Q: What does HSE06 give for interstitial H near the interface of SiO2 on Si(111) (0.1 Å into the amorphous SiO2 from interface 2, bonded to 2 Si at charge +1, bonded to 1 Si at charge -1) (remark: one site in one model; a metastable level; this method missed its lab check; includes rebonding)?
A: The vertical trap level ET − EV(Si) for charge -1 → 0 is 0.37 eV, the E_rel (q: -1 → 0, after the vertical transition) is 0.48 eV and the offset ΔQ of the potential energy minima in the configuration coordinate diagram, 0/-1 is 3.8 amu^½ Å.